Calculated properties

1. LiSbBr4 (space group P2/m): HSE06+D3 ΔHf -0.96 eV atom⁻¹
2. PbO (space group P4/nmm): GGA-PBE ΔHf -1.09 eV atom⁻¹ [measured: formation enthalpy = -219 kJ/mol (litharge (red), 298.15 K)]
3. Sc4CF6 (space group P-43m): r²SCAN ΔHf -3.01 eV atom⁻¹
4. Cd(OH)2 (space group Fdd2): r²SCAN+D4 ΔHf -1.16 eV atom⁻¹ [measured: Cd(OH)2 (P-3m1): formation enthalpy = -135 kcal/mol (298 K)]
5. Y2Fe3S6 (space group C2/m): r²SCAN ΔHf -1.25 eV atom⁻¹
6. NiMn2VO6 (space group P-1): r²SCAN+rVV10 ΔHf -2.10 eV atom⁻¹
7. Eu3Bi2Te2S4 (space group R-3m): r²SCAN+rVV10 ΔHf -1.50 eV atom⁻¹
8. BaMn2UO6 (space group Fm-3m): r²SCAN+U ΔHf -1.76 eV atom⁻¹
9. Se3Br2 (space group C2/m): rev-vdW-DF2 ΔHf 0.05 eV atom⁻¹
10. RaBiO2Br (space group Cmcm): r²SCAN+rVV10 ΔHf -2.13 eV atom⁻¹
11. Y4O4BrCl3 (space group P4mm): GGA-PBE ΔHf -3.04 eV atom⁻¹
12. USiB (space group Pnma): r²SCAN ΔHf -0.35 eV atom⁻¹